Task: estimate the r²SCAN+U result for MnInO₃ (P6₃/mmc).
Answer: mean Bader charge (Mn) 1.81 e, mean Bader charge (In) 1.99 e and mean Bader charge (O) -1.27 e

Q: What does r2SCAN give for VMoNi₄ (C2/m)?
A: The plasma frequency is 5.02 eV, the rms Fermi velocity is 4.02 ×10⁵ m/s, the resistivity times mean free path is 8.26 ×10⁻¹⁶ Ω m², the lowest plasma frequency is 3.40 eV, the highest plasma frequency is 5.96 eV and the resistivity times mean free path along best axis is 6.23 ×10⁻¹⁶ Ω m².

Q: What does HSE06 give for Na₂PbUCl₈ (P2/m)?
A: The calculated least direct gap is 2.81 eV.

Task: estimate the r2SCAN result for Y₂Sn (Pnma).
Answer: states at the Fermi level per eV per atom of its element (Y 4d) 0.62, states at the Fermi level per eV per atom of its element (Sn 5s) 0.005 and states at the Fermi level per eV per atom of its element (Sn 5p) 0.096